Calculated properties

[r²SCAN+rVV10] Si(001)/SiO₂ interface, model 2, Si dangling bond (backed by three Si, a centre of the Pb family) near the interface, 1.2 Å into the Si from interface 2, total charge 0, reaction: Si-H + NH3 → Si-NH2 + H2 (remark: one path at one site in one model; the bonds that change differ from those named; not checked against measurements): initial-state energy relative to the isolated neutral passivated site and gas-phase NH₃ = -0.27 eV, energy at the top of the reaction barrier, taking the isolated uncharged passivated site plus NH₃ in vacuum as zero = 1.72 eV
[HSE06] •Si≡O3 defect near the interface of SiO₂ on Si-strained Si₀.₅Ge₀.₅(001), 3.6 Å into the amorphous SiO2 from interface 2, total charge 0, reaction: Si-H + NH3 → Si-NH2 + H2 (remark: one path at one site in one model; an end point may not be fully relaxed; the reactants have a lower arrangement; not checked against measurements): initial-state energy relative to the isolated neutral passivated site and gas-phase NH₃ = 0.21 eV